Simulation summary

amorphous InGaZnO4 (cooled at 270 K/ps), O atom (bonded to 1 In, 1 Ga and 1 Zn at 1.86 to 2.08 Å), defect-free, quenched sample 7 | LAK on r2SCAN geometries (remark: such values missed their lab check; a learned potential made the glass) | NQCC C_Q for ¹⁷O: 4.78 MHz